{"compound": "4H-SiC", "space_group": "No. 186", "system": "(V_Si + N_C) complex, C_h–Si_k site pair, total magnetization 1 μ_B (q = 0) and 2 μ_B (q = -1)", "method": "r2SCAN", "remark": "may be a broken-symmetry spin state; this method missed its lab check", "trap level Et − Ev (-/0) [eV]": 1.03, "trap depth Ec − Et (-/0) [eV]": 1.57}
{"compound": "Al-site-doped AlP (F-43m) with 3.8×10²⁰ C atoms per cm³ (1.56% of that sublattice)", "system": "periodic neutral impurities, r2SCAN lattice of the undoped host, spin-orbit coupling neglected", "method": "LAK on r2SCAN geometries", "remark": "not checked against measurements", "theoretical mean energy of the minority-spin in-gap impurity band above the valence band maximum [eV]": 2.12, "theoretical lower edge of the spin-down (minority) in-gap impurity band relative to EV [eV]": 1.89, "theoretical E_top − E_VBM of the minority-spin in-gap impurity band [eV]": 2.19, "fractional occupancy of the in-gap impurity band in the minority-spin channel [%]": 3, "percentage carbon character of the dopant-induced in-gap band in the minority spin channel [%]": 22, "contribution of the atoms neighboring C to the minority-spin in-gap impurity band [%]": 39}